According to TM, As2Ga2S3Te3 [R3m] (+1% biaxial strain in the (0001) plane, other dimensions held) has a computed electronic band gap of 0.00 eV.
At the r2SCAN+D3(BJ) level, SrZn3Ga [I4mm] shows an electronic DOS in a window of about ±0.2 eV centered on the Fermi energy of 0.420 states/eV per atom.
At the r2SCAN level, a sheet of GeSeTe (-1% biaxial strain in its plane) shows a minimum optical phonon frequency ω_min at the Γ point (imaginary modes negative) of 66.17 cm^-1.
At the PBEsol level, Cr6InSi [Pm-3] shows an atomic volume of 12.3 Å^3/atom.